First-principles data

r2SCAN meta-GGA run on Cr₄Al₁₃Si₄(2 1 1) surface [F4̄3m, #216] finished: γ_surf = 1.56 J m⁻²